DFT results

## monoclinic RhRuTe4 [P21/c]
r²SCAN results
interband ε2 (0.5 eV): 20
interband ε2 (0.75 eV): 12
interband ε2 (1 eV): 5.6
interband ε2 (1.25 eV): 3.5
interband ε2 (1.5 eV): 8.5
interband ε2 (2 eV): 17

## cubic AgCaGaMg [F-43m]
r²SCAN results
interband ε2 (0.5 eV): 8.1
interband ε2 (0.75 eV): 52
interband ε2 (1 eV): 51
interband ε2 (1.25 eV): 37
interband ε2 (1.5 eV): 27
interband ε2 (2 eV): 14

## orthorhombic Ca3Cu6Sn5 [Immm]
r²SCAN results
interband ε2 (0.5 eV): 42
interband ε2 (0.75 eV): 37
interband ε2 (1 eV): 37
interband ε2 (1.25 eV): 29
interband ε2 (1.5 eV): 26
interband ε2 (2 eV): 17

## orthorhombic AlNb4 [Fmmm]
r²SCAN results
interband ε2 (0.5 eV): 93
interband ε2 (0.75 eV): 66
interband ε2 (1 eV): 37
interband ε2 (1.25 eV): 31
interband ε2 (1.5 eV): 28
interband ε2 (2 eV): 25

## tetragonal La5SbTe4 [I4/mmm]
r²SCAN+rVV10 results
interband ε2 (0.5 eV): 8.8
interband ε2 (0.75 eV): 2.6
interband ε2 (1 eV): 1.8
interband ε2 (1.25 eV): 2.1
interband ε2 (1.5 eV): 2.9
interband ε2 (2 eV): 4.4

## MnFeIrSi [F-43m]
r²SCAN results
interband ε2 (0.5 eV): 28
interband ε2 (0.75 eV): 48
interband ε2 (1 eV): 35
interband ε2 (1.25 eV): 27
interband ε2 (1.5 eV): 20
interband ε2 (2 eV): 16

## monoclinic InNi2Sr2 [C2/c]
r²SCAN results
interband ε2 (3 eV): 9.0
interband ε2 (5 eV): 2.9

## cubic AlFeIrMn [F-43m]
r²SCAN results
interband ε2 (3 eV): 20
interband ε2 (5 eV): 7.7

## monoclinic Ge5La5Si2 [C2/m]
r²SCAN results
interband ε2 (3 eV): 13
interband ε2 (5 eV): 8.7

## BaIr2P2 [I4/mmm]
r²SCAN results
interband ε2 (0.5 eV): 2.9
interband ε2 (0.75 eV): 3.9
interband ε2 (1 eV): 9.2
interband ε2 (1.25 eV): 13
interband ε2 (1.5 eV): 12
interband ε2 (2 eV): 10

## rhombohedral Au4CaScZn2 [R-3m]
r²SCAN results
interband ε2 (3 eV): 6.0
interband ε2 (5 eV): 6.5

## cubic Ni4ScY [F-43m]
r²SCAN results
interband ε2 (3 eV): 11
interband ε2 (5 eV): 7.8